Simulation summary

formula  symmetry  system  method  remark  isotropic component of the ⁹¹Zr hyperfine tensor [MHz]
HfZrO4  Pc  C on O's site next to W on Hf's site, polar orthorhombic phase, Hf and Zr in alternate (001) planes, charge -1, spin 1/2, on the O site with 1 Hf and 2 Zr at a mean 2.11 Å, about C1 symmetry, nucleus: Zr with 7 O at 2.04 to 2.24 Å, 3.41 Å from the atom with the most spin  r²SCAN on HSE06 geometries  hardly checked against measurements for such a metal; the isotropic part is numerically unsure by about 3 MHz; the isotropic part lacks core polarization; in a test radical the isotropic part was over 25% off the all-electron value  -12.8
beta-Ga2O3  -  (Zr_Ga–O_i) defect complex, charge 0, spin 1/2, on the Ga site with 6 O at a mean 2.00 Å, about C1 symmetry, nucleus: Zr with 7 O at 2.05 to 2.24 Å, part of the defect, 2.08 Å from the atom with the most spin  r²SCAN on HSE06 geometries  this charge is never the stable one; the isotropic part is numerically unsure by about 3 MHz; the isotropic part lacks core polarization; in a test radical the isotropic part was over 25% off the all-electron value  14.8
monoclinic ZrO2  P21/c  Ru on Zr's site, charge -3, spin 1/2, about C1 symmetry, nucleus: Zr with 7 O at 2.01 to 2.30 Å and 1 Ru at 2.79 Å, 2.79 Å from the atom with the most spin  DD-PBE0 on HSE06 geometries  hardly checked against measurements for such a metal; this charge is never the stable one; the isotropic part is numerically unsure by about 3 MHz; the isotropic part lacks core polarization  1.83
m-HfO2  -  (Nb_Hf–Zr_Hf) defect complex, charge 0, spin 1/2, about C1 symmetry, nucleus: Zr with 7 O at 2.04 to 2.27 Å, part of the defect, 3.92 Å from the atom with the most spin  PBEsol on HSE06 geometries  hardly checked against measurements for such a metal; the isotropic part is numerically unsure by about 3 MHz; the isotropic part lacks core polarization  0.70